First-principles data

r2SCAN on r2SCAN+rVV10 geometries run on β-Si3N4(0001) slab terminated by 6.0 NH2 and 6.0 NH per square nanometer of surface, N atom (in C6H18HfN3; bonded to 2 C and Hf; one of 2 alike) of the adsorbed product of the step N-Hf(NEtMe)3* + NH3 → N-Hf(NH2)(NEtMe)2* + HNEtMe (earlier: Hf(NEtMe)4 binds at N-H and loses NEtMe as HNEtMe), adsorption density 0.67 nm⁻² (remark: the product may have lower forms) finished: Bader charge of N (ground state) = -1.26 e, Bader charge of N (with the core hole, counting its charge) = -1.18 e, adsorbate's gain of Bader electrons with the core hole (which overstates the charge transfer) = 0.16, range of the initial-state N 1s shifts over the like atoms (highest less lowest) = 0.25 eV